First-principles data

With r2SCAN+rVV10, we obtain for VMnNi6 in Cmmm a V/N of 10.9 Å3/atom.
Calculations on LiCoAl₂ in Fm-3m with r²SCAN yield a bulk elastic modulus of 119 GPa.
Calculations on TiVSn in P-3m1 with GGA-PBE yield a V/N of 17.5 Å3/atom.
Calculations on ThNi₂Si in Cmcm with r²SCAN yield an E_form of -0.63 eV atom⁻¹.
With G₀W₀@HSE06, we obtain for KN₂(NH₂) in Cmme (start: HSE06) a smallest direct quasiparticle gap from G0W0 on top of HSE06 of 5.83 eV and an Eg^dir − Eg (HSE06+G0W0) of 0.05 eV.
Calculations on ReAlSi in I4mm (no spin) with r²SCAN yield a V/N of 13.5 Å3/atom.
Calculations on Ba₂Mn₂CuP₃ in P6₃/mmc with r²SCAN yield a density of 4.87 g cm⁻³, an energy above the convex hull of competing phases of 67 meV per atom, a cohesive energy per atom of 3.99 eV atom⁻¹ and a density of states at the Fermi energy of 0.09 per eV per atom.
With GGA-PBE, we obtain for FeRuSi₂ in Fm-3m a V/N of 11.7 Å3/atom.
Calculations on B₂H₅Cl in P2₁ with r2SCAN+rVV10 yield a V/N of 12.3 Å3/atom.
When ReO3 (cubic, Pm-3m) is measured, the formation enthalpy is -610.9 kJ/mol (298 K). With GGA-PBE, we obtain for ReO3 in Pnna an E_form of -1.48 eV atom⁻¹.
With r²SCAN, we obtain for KNiSn₂O₆ in C2/m a density of 4.51 g cm⁻³, an energy above the convex hull of competing phases of 58 meV per atom and a cohesive energy per atom of 4.54 eV atom⁻¹.
Calculations on LiFePO5 in C2/m with r2SCAN+U yield a V/N of 18.4 Å3/atom.
Calculations on SrAuF in P4/nmm with HSEsol yield a V/N of 20.1 Å3/atom.
Calculations on AgNiF₄ in I-4m2 with r2SCAN+U yield a maximum on-site magnetic moment of 1.75 μ_B and a μ_0M_s of 0.00 T.
Calculations on C14 TiMn₂ (no spin) with r²SCAN yield a density of 7.06 g cm⁻³, a cohesive energy per atom of 3.70 eV atom⁻¹ and a density of states at the Fermi energy of 1.199 per eV per atom.
Calculations on NaVCl₂F₄ in C2/m with r²SCAN yield a V/N of 20.7 Å3/atom.